First-principles data

* rhombohedral Rb2KAg3Sb2 (R-3m, No. 166), K_Ag^{0}, supercell of 32 atoms: LAK calculated largest energy gap near the Fermi level 0.691 eV, calculated energy gap between occupied and unoccupied states 0.691 eV